Computed values

Crystal; Space group; Theory; Weiss constant θ without 4f-electron moments [K]
NaNd2RuO6; P21/c; r2SCAN; -59
Nd2CuGe2O8; Cm; r²SCAN+U; -9.8